Relaxed structures from a DFT study of Ni(CH2CHCH2)2 adsorbed on Si-terminated NiSi2(111) precovered with 7.8 Cl per nm²

They can include metastable forms and reference structures, such as a clean host or a free molecule. Learned potentials proposed many of the starting structures, and made any amorphous part.

A slab (C6Cl9H10Ni37Si72, net moment 0.3 μB), relaxed in rev-vdW-DF2 with the first 54 atoms held:
134
Lattice="11.5344 0 0 -5.7672 9.9891 0 0 0 30" pbc="T T F"
Si 0 2.22 6
Si 3.845 2.22 6
Si 7.69 2.22 6
Si -1.922 5.55 6
Si 1.922 5.55 6
Si 5.767 5.55 6
Si -3.845 8.879 6
Si 0 8.879 6
Si 3.845 8.879 6
Ni 1.922 1.11 6.785
Ni 5.767 1.11 6.785
Ni 9.612 1.11 6.785
Ni 0 4.44 6.785
Ni 3.845 4.44 6.785
Ni 7.69 4.44 6.785
Ni -1.922 7.769 6.785
Ni 1.922 7.769 6.785
Ni 5.767 7.769 6.785
Si 0 0 7.57
Si 3.845 0 7.57
Si 7.69 0 7.57
Si -1.922 3.33 7.57
Si 1.922 3.33 7.57
Si 5.767 3.33 7.57
Si -3.845 6.659 7.57
Si 0 6.659 7.57
Si 3.845 6.659 7.57
Si 1.922 1.11 9.139
Si 5.767 1.11 9.139
Si 9.612 1.11 9.139
Si 0 4.44 9.139
Si 3.845 4.44 9.139
Si 7.69 4.44 9.139
Si -1.922 7.769 9.139
Si 1.922 7.769 9.139
Si 5.767 7.769 9.139
Ni 0 0 9.924
Ni 3.845 0 9.924
Ni 7.69 0 9.924
Ni -1.922 3.33 9.924
Ni 1.922 3.33 9.924
Ni 5.767 3.33 9.924
Ni -3.845 6.659 9.924
Ni 0 6.659 9.924
Ni 3.845 6.659 9.924
Si 0 2.22 10.709
Si 3.845 2.22 10.709
Si 7.69 2.22 10.709
Si -1.922 5.55 10.709
Si 1.922 5.55 10.709
Si 5.767 5.55 10.709
Si -3.845 8.879 10.709
Si 0 8.879 10.709
Si 3.845 8.879 10.709
Si -1.895 3.314 12.302
Si 1.95 3.314 12.302
Si 5.796 3.313 12.302
Si -3.817 6.643 12.302
Si 0.027 6.643 12.302
Si 3.873 6.643 12.302
Si -5.739 9.973 12.302
Si -1.894 9.972 12.302
Si 1.952 9.972 12.302
Ni 0.028 2.203 13.028
Ni 3.874 2.203 13.03
Ni 7.72 2.202 13.027
Ni -1.894 5.533 13.029
Ni 1.951 5.533 13.028
Ni 5.797 5.532 13.029
Ni -3.815 8.862 13.029
Ni 0.03 8.862 13.027
Ni 3.875 8.862 13.03
Si 1.95 1.093 13.825
Si 5.797 1.093 13.822
Si 9.641 1.092 13.829
Si 0.028 4.423 13.825
Si 3.873 4.424 13.825
Si 7.719 4.422 13.829
Si -1.893 7.753 13.829
Si 1.952 7.753 13.829
Si 5.797 7.752 13.829
Si 0.049 2.192 15.511
Si 3.894 2.191 15.511
Si 7.743 2.187 15.509
Si -1.873 5.521 15.509
Si 1.971 5.521 15.511
Si 5.818 5.52 15.51
Si 0.054 8.849 15.509
Si 3.898 8.848 15.514
Si -3.794 8.85 15.51
Ni 1.971 1.081 16.071
Ni 5.82 1.079 16.068
Ni 9.665 1.078 16.078
Ni 0.049 4.411 16.071
Ni 3.894 4.412 16.071
Ni 7.741 4.407 16.078
Ni -1.868 7.741 16.078
Ni 1.976 7.739 16.078
Ni 5.822 7.737 16.078
Si -1.87 3.299 16.971
Si 1.971 3.301 16.973
Si 5.816 3.299 16.961
Si -3.789 6.627 16.968
Si 0.053 6.629 16.971
Si 3.898 6.629 16.977
Si -5.714 9.959 16.977
Si -1.871 9.963 16.961
Si 1.974 9.959 16.976
Cl 3.883 0.029 19.041
Cl 1.963 3.306 19.049
Cl 5.761 3.282 19.041
Cl -1.843 3.297 19.055
Cl -3.787 6.625 19.062
Cl 0.068 6.607 19.055
Cl 3.903 6.632 19.058
Cl -5.714 9.952 19.058
Cl 1.958 9.968 19.054
H 7.62 4.048 20.873
H -1.62 8.024 20.872
H 5.9 5.693 21.549
H -3.905 8.69 21.548
C 7.632 4.436 21.896
C -1.949 7.82 21.895
Ni -2.967 6.152 22.073
H -1.938 3.608 22.296
C 6.685 5.422 22.257
H -0.249 6.534 22.295
C -3.277 8.147 22.256
C 8.79 4.233 22.68
C -1.194 6.919 22.68
H 6.471 5.634 23.309
H -3.567 8.227 23.308
H 8.755 4.343 23.769
H -1.307 6.895 23.768

A slab (C6Cl9H10Ni37Si72), relaxed in rev-vdW-DF2 with the first 54 atoms held:
134
Lattice="11.5344 0 0 -5.7672 9.9891 0 0 0 30" pbc="T T F"
Si 0 2.22 6
Si 3.845 2.22 6
Si 7.69 2.22 6
Si -1.922 5.55 6
Si 1.922 5.55 6
Si 5.767 5.55 6
Si -3.845 8.879 6
Si 0 8.879 6
Si 3.845 8.879 6
Ni 1.922 1.11 6.785
Ni 5.767 1.11 6.785
Ni 9.612 1.11 6.785
Ni 0 4.44 6.785
Ni 3.845 4.44 6.785
Ni 7.69 4.44 6.785
Ni -1.922 7.769 6.785
Ni 1.922 7.769 6.785
Ni 5.767 7.769 6.785
Si 0 0 7.57
Si 3.845 0 7.57
Si 7.69 0 7.57
Si -1.922 3.33 7.57
Si 1.922 3.33 7.57
Si 5.767 3.33 7.57
Si -3.845 6.659 7.57
Si 0 6.659 7.57
Si 3.845 6.659 7.57
Si 1.922 1.11 9.139
Si 5.767 1.11 9.139
Si 9.612 1.11 9.139
Si 0 4.44 9.139
Si 3.845 4.44 9.139
Si 7.69 4.44 9.139
Si -1.922 7.769 9.139
Si 1.922 7.769 9.139
Si 5.767 7.769 9.139
Ni 0 0 9.924
Ni 3.845 0 9.924
Ni 7.69 0 9.924
Ni -1.922 3.33 9.924
Ni 1.922 3.33 9.924
Ni 5.767 3.33 9.924
Ni -3.845 6.659 9.924
Ni 0 6.659 9.924
Ni 3.845 6.659 9.924
Si 0 2.22 10.709
Si 3.845 2.22 10.709
Si 7.69 2.22 10.709
Si -1.922 5.55 10.709
Si 1.922 5.55 10.709
Si 5.767 5.55 10.709
Si -3.845 8.879 10.709
Si 0 8.879 10.709
Si 3.845 8.879 10.709
Si 7.733 0.002 12.285
Si -1.897 3.315 12.289
Si 1.933 3.321 12.287
Si 5.796 3.318 12.299
Si -3.823 6.646 12.285
Si 3.884 6.643 12.281
Si 0.025 6.656 12.307
Si -5.746 9.971 12.27
Si -1.901 9.986 12.286
Ni 3.834 2.21 13.024
Ni 0.034 8.896 13.045
Ni 3.885 8.856 13.001
Ni 0.013 2.182 13.051
Ni 7.74 2.212 13.052
Ni -1.914 5.533 13.07
Ni 1.957 5.542 13.05
Ni 5.806 5.544 13.051
Ni -3.837 8.871 13.051
Si 0.03 4.405 13.771
Si -1.906 7.783 13.755
Si 1.973 7.779 13.837
Si 1.938 1.092 13.908
Si 5.807 1.136 13.852
Si 9.635 1.069 13.925
Si 3.894 4.447 13.877
Si 7.706 4.415 13.915
Si 5.798 7.743 13.918
Si 3.908 2.26 15.376
Si 3.95 8.822 15.365
Si 0.084 2.158 15.476
Si 7.796 2.209 15.499
Si 5.868 5.531 15.481
Si -1.817 5.573 15.518
Si 2.036 5.586 15.484
Si -3.761 8.896 15.476
Si 0.144 8.963 15.481
Ni 0.106 4.433 15.989
Ni -1.772 7.816 15.968
Ni 5.825 1.218 16.121
Ni 2.026 7.808 16.107
Ni 9.713 0.981 16.219
Ni 2.083 1.153 16.211
Ni 3.951 4.458 16.172
Ni 7.867 4.455 16.178
Ni 5.864 7.774 16.2
Si -1.72 3.25 16.923
Si 2.007 3.44 16.912
Si 0.105 6.679 16.855
Si -3.7 6.76 16.925
Si -1.73 9.976 16.887
Si 7.723 0.026 17.042
Si 3.828 6.666 17.127
Si 5.22 3.017 17.529
Si 5.096 9.619 17.795
Cl 1.206 0.673 18.24
Cl 6.973 4.017 18.262
Ni 5.177 7.463 18.613
H 2.625 5.918 18.656
C -3.352 6.811 18.812
Cl 0.02 6.602 18.938
H -2.41 7.356 18.917
Cl -1.657 9.597 18.937
Cl -1.611 3.28 19.009
Cl 1.635 3.662 18.951
Cl 7.332 0.288 19.078
H -3.163 5.785 19.154
C 3.526 6.272 19.215
Cl 4.578 2.659 19.501
H 4.02 5.342 19.525
C 7.111 7.485 19.599
H -4.284 8.557 19.765
Cl 4.603 9.787 19.895
H 2.385 7.937 20.098
H 6.165 5.725 20.395
C 6.174 6.817 20.355
C 2.958 7.043 20.351
H 5.606 7.338 21.125
C 3.054 6.654 21.629
H 3.601 5.752 21.916
H 2.579 7.225 22.427

A slab (C6Cl9H10Ni37Si72, net moment 0.2 μB), relaxed in rev-vdW-DF2 with the first 54 atoms held:
134
Lattice="11.5344 0 0 -5.7672 9.9891 0 0 0 30" pbc="T T F"
Si 0 2.22 6
Si 3.845 2.22 6
Si 7.69 2.22 6
Si -1.922 5.55 6
Si 1.922 5.55 6
Si 5.767 5.55 6
Si -3.845 8.879 6
Si 0 8.879 6
Si 3.845 8.879 6
Ni 1.922 1.11 6.785
Ni 5.767 1.11 6.785
Ni 9.612 1.11 6.785
Ni 0 4.44 6.785
Ni 3.845 4.44 6.785
Ni 7.69 4.44 6.785
Ni -1.922 7.769 6.785
Ni 1.922 7.769 6.785
Ni 5.767 7.769 6.785
Si 0 0 7.57
Si 3.845 0 7.57
Si 7.69 0 7.57
Si -1.922 3.33 7.57
Si 1.922 3.33 7.57
Si 5.767 3.33 7.57
Si -3.845 6.659 7.57
Si 0 6.659 7.57
Si 3.845 6.659 7.57
Si 1.922 1.11 9.139
Si 5.767 1.11 9.139
Si 9.612 1.11 9.139
Si 0 4.44 9.139
Si 3.845 4.44 9.139
Si 7.69 4.44 9.139
Si -1.922 7.769 9.139
Si 1.922 7.769 9.139
Si 5.767 7.769 9.139
Ni 0 0 9.924
Ni 3.845 0 9.924
Ni 7.69 0 9.924
Ni -1.922 3.33 9.924
Ni 1.922 3.33 9.924
Ni 5.767 3.33 9.924
Ni -3.845 6.659 9.924
Ni 0 6.659 9.924
Ni 3.845 6.659 9.924
Si 0 2.22 10.709
Si 3.845 2.22 10.709
Si 7.69 2.22 10.709
Si -1.922 5.55 10.709
Si 1.922 5.55 10.709
Si 5.767 5.55 10.709
Si -3.845 8.879 10.709
Si 0 8.879 10.709
Si 3.845 8.879 10.709
Si -1.895 3.313 12.302
Si 1.95 3.314 12.302
Si 5.796 3.314 12.302
Si -3.816 6.643 12.302
Si 0.028 6.643 12.302
Si 3.874 6.644 12.302
Si -5.739 9.973 12.302
Si -1.895 9.973 12.302
Si 1.95 9.973 12.302
Ni 0.03 2.203 13.028
Ni 3.874 2.203 13.028
Ni 7.719 2.203 13.029
Ni -1.893 5.532 13.028
Ni 1.953 5.533 13.028
Ni 5.798 5.533 13.028
Ni -3.816 8.862 13.027
Ni 0.029 8.862 13.028
Ni 3.874 8.863 13.029
Si 1.951 1.093 13.827
Si 5.797 1.093 13.825
Si 9.641 1.094 13.828
Si 0.029 4.423 13.825
Si 3.876 4.423 13.825
Si 7.72 4.423 13.829
Si -1.894 7.752 13.825
Si 1.951 7.753 13.826
Si 5.796 7.753 13.826
Si 0.05 2.191 15.51
Si 3.898 2.19 15.508
Si 7.741 2.19 15.514
Si -1.871 5.519 15.513
Si 1.976 5.521 15.509
Si 5.823 5.521 15.512
Si -3.795 8.849 15.511
Si 0.05 8.849 15.512
Si 3.895 8.851 15.514
Ni 1.975 1.079 16.075
Ni 5.819 1.079 16.072
Ni 9.664 1.081 16.076
Ni 0.055 4.41 16.072
Ni 3.902 4.411 16.072
Ni 7.744 4.408 16.078
Ni -1.873 7.739 16.072
Ni 1.974 7.74 16.073
Ni 5.819 7.74 16.074
Si -1.867 3.3 16.978
Si 1.978 3.301 16.953
Si 5.821 3.298 16.972
Si -3.793 6.629 16.977
Si 0.051 6.63 16.969
Si 3.897 6.63 16.97
Si -5.715 9.96 16.973
Si -1.87 9.959 16.969
Si 1.974 9.959 16.975
Cl 1.981 3.31 19.041
Cl 0.034 6.644 19.047
Cl 3.884 6.648 19.049
Cl -1.857 9.947 19.05
Cl -1.851 3.305 19.057
Cl 5.827 3.276 19.051
Cl -3.806 6.632 19.053
Cl -5.737 9.95 19.053
Cl 1.972 9.959 19.051
H 1.958 1.106 20.858
H 4.156 4.544 21.03
H 1.592 5.25 21.074
C 2.005 1.386 21.915
H -0.028 2.139 21.9
H 4.153 1.099 21.985
C 4.062 4.511 22.121
C 1.689 5.143 22.158
Ni 2.467 3.276 22.274
C 3.274 1.442 22.532
C 0.887 2.037 22.485
H 4.991 4.351 22.668
H 0.821 5.455 22.74
C 2.966 5.125 22.765
H 3.365 1.438 23.624
H 0.759 2.076 23.573
H 3.035 5.314 23.843

A slab (C6Cl9H10Ni37Si72, net moment 0.8 μB), relaxed in rev-vdW-DF2 with the first 54 atoms held:
134
Lattice="11.5344 0 0 -5.7672 9.9891 0 0 0 30" pbc="T T F"
Si 0 2.22 6
Si 3.845 2.22 6
Si 7.69 2.22 6
Si -1.922 5.55 6
Si 1.922 5.55 6
Si 5.767 5.55 6
Si -3.845 8.879 6
Si 0 8.879 6
Si 3.845 8.879 6
Ni 1.922 1.11 6.785
Ni 5.767 1.11 6.785
Ni 9.612 1.11 6.785
Ni 0 4.44 6.785
Ni 3.845 4.44 6.785
Ni 7.69 4.44 6.785
Ni -1.922 7.769 6.785
Ni 1.922 7.769 6.785
Ni 5.767 7.769 6.785
Si 0 0 7.57
Si 3.845 0 7.57
Si 7.69 0 7.57
Si -1.922 3.33 7.57
Si 1.922 3.33 7.57
Si 5.767 3.33 7.57
Si -3.845 6.659 7.57
Si 0 6.659 7.57
Si 3.845 6.659 7.57
Si 1.922 1.11 9.139
Si 5.767 1.11 9.139
Si 9.612 1.11 9.139
Si 0 4.44 9.139
Si 3.845 4.44 9.139
Si 7.69 4.44 9.139
Si -1.922 7.769 9.139
Si 1.922 7.769 9.139
Si 5.767 7.769 9.139
Ni 0 0 9.924
Ni 3.845 0 9.924
Ni 7.69 0 9.924
Ni -1.922 3.33 9.924
Ni 1.922 3.33 9.924
Ni 5.767 3.33 9.924
Ni -3.845 6.659 9.924
Ni 0 6.659 9.924
Ni 3.845 6.659 9.924
Si 0 2.22 10.709
Si 3.845 2.22 10.709
Si 7.69 2.22 10.709
Si -1.922 5.55 10.709
Si 1.922 5.55 10.709
Si 5.767 5.55 10.709
Si -3.845 8.879 10.709
Si 0 8.879 10.709
Si 3.845 8.879 10.709
Si -1.897 3.302 12.287
Si 1.952 3.309 12.303
Si 5.774 3.319 12.27
Si 7.695 6.634 12.289
Si 0.03 6.652 12.307
Si 3.872 6.66 12.286
Si -1.903 9.945 12.283
Si -5.741 9.953 12.29
Si 1.966 9.982 12.288
Ni 3.87 2.163 12.992
Ni 7.696 2.231 13.006
Ni 5.769 5.543 13.05
Ni 0.023 2.173 13.055
Ni -1.916 5.524 13.055
Ni 1.968 5.55 13.07
Ni -3.84 8.83 13.054
Ni 0.05 8.883 13.05
Ni 3.89 8.865 13.069
Si 0.03 4.41 13.744
Si 1.953 1.06 13.846
Si -1.879 7.769 13.797
Si 5.815 1.1 13.915
Si 9.594 1.104 13.872
Si 3.883 4.376 13.85
Si 7.683 4.438 13.888
Si 1.97 7.771 13.899
Si 5.776 7.735 13.973
Si 3.879 2.091 15.351
Si 7.673 2.304 15.378
Si 0.047 2.116 15.496
Si -1.838 5.534 15.483
Si 2.043 5.46 15.519
Si 5.787 5.488 15.46
Si -3.806 8.818 15.497
Si 0.123 8.914 15.497
Si 3.885 8.888 15.503
Ni 0.093 4.359 15.961
Ni -1.822 7.77 16.025
Ni 1.989 1.011 16.122
Ni 9.556 1.145 16.138
Ni 3.919 4.241 16.113
Ni 7.797 4.533 16.176
Ni 2.017 7.656 16.158
Ni 5.849 1.15 16.253
Ni 5.794 7.724 16.292
Si 0.042 6.548 16.843
Si 1.956 3.225 16.929
Si -1.788 3.335 16.894
Si 11.499 0.004 17.005
Si 3.949 6.452 17.01
Si -3.715 6.772 17.023
Si -1.803 9.927 16.999
Si 5.186 2.937 17.548
Si 7.74 0.718 17.56
Cl 6.86 4.132 18.225
Cl 2.097 8.641 18.237
C -0.172 0.391 18.872
C 3.668 6.086 18.871
Cl 0.065 6.385 18.926
H -0.076 1.485 18.959
Cl 1.602 3.371 18.986
Cl -1.633 3.577 18.957
H 3.939 5.029 18.998
Ni 6.271 7.591 19.015
Cl -1.411 9.479 19.022
H 2.586 6.152 19.06
Cl -3.114 6.666 19.122
H -3.817 9.884 19.148
H 10.376 0.1 19.263
Cl 4.578 2.609 19.533
C -4.818 9.681 19.534
Cl 7.722 1.314 19.591
C 4.448 6.917 19.831
H 3.985 7.848 20.175
H 5.782 5.32 20.353
C 5.501 6.359 20.539
C -4.938 8.949 20.684
H -4.049 8.585 21.203
H 5.659 8.947 21.244
H 5.861 6.778 21.476

A slab (C6Cl9H10Ni37Si72, net moment 0.2 μB), relaxed in rev-vdW-DF2 with the first 54 atoms held:
134
Lattice="11.5344 0 0 -5.7672 9.9891 0 0 0 30" pbc="T T F"
Si 0 2.22 6
Si 3.845 2.22 6
Si 7.69 2.22 6
Si -1.922 5.55 6
Si 1.922 5.55 6
Si 5.767 5.55 6
Si -3.845 8.879 6
Si 0 8.879 6
Si 3.845 8.879 6
Ni 1.922 1.11 6.785
Ni 5.767 1.11 6.785
Ni 9.612 1.11 6.785
Ni 0 4.44 6.785
Ni 3.845 4.44 6.785
Ni 7.69 4.44 6.785
Ni -1.922 7.769 6.785
Ni 1.922 7.769 6.785
Ni 5.767 7.769 6.785
Si 0 0 7.57
Si 3.845 0 7.57
Si 7.69 0 7.57
Si -1.922 3.33 7.57
Si 1.922 3.33 7.57
Si 5.767 3.33 7.57
Si -3.845 6.659 7.57
Si 0 6.659 7.57
Si 3.845 6.659 7.57
Si 1.922 1.11 9.139
Si 5.767 1.11 9.139
Si 9.612 1.11 9.139
Si 0 4.44 9.139
Si 3.845 4.44 9.139
Si 7.69 4.44 9.139
Si -1.922 7.769 9.139
Si 1.922 7.769 9.139
Si 5.767 7.769 9.139
Ni 0 0 9.924
Ni 3.845 0 9.924
Ni 7.69 0 9.924
Ni -1.922 3.33 9.924
Ni 1.922 3.33 9.924
Ni 5.767 3.33 9.924
Ni -3.845 6.659 9.924
Ni 0 6.659 9.924
Ni 3.845 6.659 9.924
Si 0 2.22 10.709
Si 3.845 2.22 10.709
Si 7.69 2.22 10.709
Si -1.922 5.55 10.709
Si 1.922 5.55 10.709
Si 5.767 5.55 10.709
Si -3.845 8.879 10.709
Si 0 8.879 10.709
Si 3.845 8.879 10.709
Si -1.894 3.313 12.302
Si 1.949 3.313 12.302
Si 5.795 3.313 12.303
Si -3.817 6.643 12.302
Si 0.028 6.646 12.302
Si 3.873 6.643 12.302
Si -5.739 9.971 12.302
Si -1.896 9.974 12.302
Si 1.951 9.974 12.302
Ni 0.029 2.2 13.028
Ni 3.873 2.203 13.029
Ni 7.72 2.204 13.029
Ni -1.892 5.533 13.028
Ni 1.95 5.533 13.028
Ni 5.796 5.533 13.029
Ni -3.816 8.861 13.028
Ni 0.029 8.865 13.028
Ni 3.874 8.862 13.029
Si 1.951 1.092 13.829
Si 5.796 1.096 13.83
Si 9.641 1.092 13.829
Si 0.029 4.42 13.822
Si 3.873 4.424 13.824
Si 7.719 4.424 13.824
Si -1.893 7.754 13.825
Si 1.951 7.754 13.825
Si 5.796 7.753 13.83
Si 0.05 2.183 15.513
Si 3.891 2.193 15.511
Si 7.743 2.193 15.511
Si -1.869 5.52 15.51
Si 1.97 5.521 15.51
Si 5.818 5.521 15.512
Si -3.794 8.847 15.513
Si 3.895 8.847 15.513
Si 0.051 8.859 15.509
Ni 1.975 1.075 16.077
Ni 5.819 1.089 16.079
Ni 9.662 1.075 16.078
Ni 0.052 4.401 16.067
Ni 3.893 4.414 16.07
Ni 7.745 4.414 16.07
Ni -1.867 7.741 16.071
Ni 1.97 7.742 16.072
Ni 5.819 7.738 16.078
Si -1.871 3.297 16.973
Si 1.974 3.297 16.973
Si 5.819 3.308 16.96
Si -3.789 6.632 16.976
Si 0.051 6.625 16.951
Si 3.892 6.632 16.976
Si -5.716 9.957 16.98
Si -1.869 9.96 16.973
Si 1.97 9.96 16.975
Cl 5.819 3.387 19.037
Cl 0.051 6.555 19.027
Cl -1.884 3.294 19.05
Cl 1.984 3.293 19.05
Cl -3.779 6.642 19.054
Cl 3.877 6.643 19.054
Cl -1.863 9.947 19.057
Cl -5.718 9.96 19.057
Cl 1.954 9.951 19.06
H 5.752 1.516 20.928
H -1.332 7.747 21.145
H 1.357 7.768 21.174
H 3.59 1.049 22.029
C 5.744 1.296 22.001
H 7.901 1.081 22.068
C -1.23 7.764 22.235
C 1.232 7.783 22.262
Ni -0.012 9.362 22.43
C 4.512 0.956 22.604
C 6.971 0.975 22.626
H -2.16 7.652 22.793
H 2.151 7.684 22.84
C -0.003 7.433 22.855
H 4.396 0.995 23.693
H 7.066 1.015 23.717
H -0.013 7.184 23.923
